First-principles data

1. K$_2$LiVO$_4$ (space group C2/m, no. 12): r2SCAN shear modulus G 15 GPa, Young's modulus 41 GPa
2. Li$_3$Zr$_2$TiRh$_3$Sn$_2$Ge (space group Imm2, no. 44): MPB, on r2SCAN+rVV10 with the gap of HSE06 minimum center-to-center spacing of two waveguides at a wavelength of 1550 nm 767 nm
3. Mn$_7$FeNO$_{17}$ (space group P1, no. 1): r2SCAN+U shear modulus G 51 GPa, Young's modulus 136 GPa
4. Li$_2$NiGeO$_4$ (space group P4$_1$22, no. 91): r2SCAN mass per unit volume 5.00 g/cc, energy relative to the most stable decomposition products 5 meV atom⁻¹, cohesive energy 4.77 eV/atom
5. In4Sb3As (space group P-43m): r2SCAN+rVV10 magnetic moment per atom 0.00 μ_B/atom
6. MoPt$_2$ (space group C2/m, no. 12), nonmagnetic calculation: r2SCAN enthalpy of formation -0.39 eV/atom
7. antifluorite Be$_2$Si: r2SCAN, from the Fermi surface directionally averaged Drude plasma energy 3.18 eV
8. Hf$_2$RhIr (space group Cmcm, no. 63): LDA bulk modulus B$_0$ 215 GPa
9. SrLaCeN3 (space group P3m1): r2SCAN bulk modulus B$_0$ 121 GPa
10. Al$_2$Si$_7$C$_7$N$_2$ (space group P3m1, no. 156): r2SCAN mean atomic volume 10.4 Å³ per atom
11. Al$_6$TeO$_{12}$ (space group R$\bar{3}$, no. 148), temperature: 300: r2SCAN lattice contribution to the c-axis thermal conductivity at room temperature from Boltzmann transport theory at the r2SCAN level 23.58 W m-1 K-1
12. PtSnO$_4$ (space group I4/m, no. 87), temperature: 300: Boltzmann equation in r2SCAN directionally averaged lattice thermal conductivity κ$_L$ at room temperature from the r2SCAN phonon BTE 25.66 W m-1 K-1, minimum over directions of the r2SCAN lattice thermal conductivity (LTC) at room temperature 9.48 W m-1 K-1, κ$_L$,max/κ$_L$,min (r2SCAN, 300 K) 6.1, r2SCAN average phonon linewidth-to-frequency ratio at room temperature 0.5 %, off-diagonal fraction κ$_{OD}$/κ$_L$ at room temperature (BTE, r2SCAN) 1.00 %
13. Cs$_4$Cd$_2$GeSiTe$_8$ (space group Pca2$_1$, no. 29): HSE06 calculated minimum direct band gap 1.95 eV
14. spinel zirconium(IV) nitride: r2SCAN enthalpy of formation -1.76 eV/atom
15. dimolybdenum boride (space group Cmcm, no. 63), spin-orbit: if heavy: isotropic Eliashberg theory in r2SCAN superconducting transition temperature from isotropic Eliashberg theory 0.4 K; vs measured: Mo2B (I4/mcm): superconducting temperature 4.74 K
16. zinc silicate-III: HSE06 calculated energy band gap 4.66 eV; vs measured: Zn2SiO4 (willemite, R-3): band gap 5.4 eV
17. CrWO$_4$ (space group C2/m, no. 12): HSE06 calculated energy band gap 1.81 eV
18. strontium peroxide (space group C2/c, no. 15), gap: G0W0: the Bethe-Salpeter equation (on r2SCAN's bands) Bethe-Salpeter binding energy E$_b$ of the first singlet exciton 2.299 eV, first bright exciton energy above S$_1$ 1509 meV, splitting between the lowest singlet and the first non-dark singlet 0.000 meV, total oscillator strength per unit volume of the lowest-energy bright exciton 0.33 per nm³, lowest bright exciton oscillator strength for optimally polarised light 1.0 per nm³, singlet–triplet energy gap ΔE$_{ST}$ 1138.0 meV
19. MgCN2 (space group R-3m), temperature: 300: r2SCAN lattice contribution to the c-axis thermal conductivity at room temperature from Boltzmann transport theory at the r2SCAN level 28.41 W m-1 K-1
20. yttrium tetraboride (space group P4/mbm, no. 127), (201) face: r2SCAN γ$_{surf}$ 2.15 J/m²
21. NaIrSe$_2$ (space group R$\bar{3}$m, no. 166): r2SCAN+rVV10 bulk modulus B$_0$ 66 GPa
22. K$_3$Bi$_2$ScS$_6$ (space group P$\bar{3}$m1, no. 164): HSE06 calculated energy band gap 2.37 eV
23. Ag$_2$AsS$_3$ (space group Cm, no. 8): r2SCAN mass per unit volume 4.79 g/cc, energy relative to the most stable decomposition products 27 meV atom⁻¹, cohesive energy 3.04 eV/atom
24. Ca$_3$Co$_2$O$_6$ (space group R$\bar{3}$c, no. 167): r2SCAN mean atomic volume 11.1 Å³ per atom